Compound  Symmetry  Functional  Remark  Pugh ratio (K/G)  Longitudinal speed of sound [km s⁻¹]  S-wave velocity V_S [km s⁻¹]  Debye-averaged speed of sound [km s⁻¹]  Characteristic Debye temperature Θ [K]  Glass limit of κ_lat [W m-1 K-1]
Ce₂AlGe₆  C2/m  r²SCAN  metallic, and in good metals electrons carry most of the heat  1.57  4.60  2.70  3.00  322  0.72
IrPt₂Cu  Cmmm  r²SCAN  metallic, and in good metals electrons carry most of the heat  2.24  4.81  2.54  2.84  350  0.94
Zn4Ga3Al4  Amm2  r²SCAN  metallic, and in good metals electrons carry most of the heat  4.36  4.33  1.81  2.05  240  0.68
Ni₅PdAl₆  Cmmm  r²SCAN  metallic, and in good metals electrons carry most of the heat  2.27  6.60  3.48  3.89  503  1.4
CoFe₂V₃(PO₄)₆  P1  r2SCAN+U  -  3.20  7.55  3.54  3.99  519  1.6
Ca₂TiTaO₆  C2/m  r2SCAN+U  -  2.24  7.05  3.73  4.16  542  1.5
Tb₃Ru₂Ge₃  Cmcm  r²SCAN  metallic, and in good metals electrons carry most of the heat  1.83  4.49  2.52  2.81  307  0.72
VPd₁₅Sn₄  P4/mmm  r²SCAN  metallic, and in good metals electrons carry most of the heat  2.59  4.78  2.41  2.71  322  0.85
ScI₃  R3̄  r2SCAN+rVV10  -  1.50  2.42  1.44  1.59  141  0.26
Ti₃GaO  Cmcm  r²SCAN  metallic, and in good metals electrons carry most of the heat  2.06  6.95  3.78  4.21  528  1.4
C₈H₈HoNO₉  P1̄  r2SCAN+rVV10  -  2.99  4.38  2.11  2.37  328  1.0
Pt6GaSb  P4/mmm  r²SCAN  metallic, and in good metals electrons carry most of the heat  4.05  4.08  1.76  1.98  236  0.67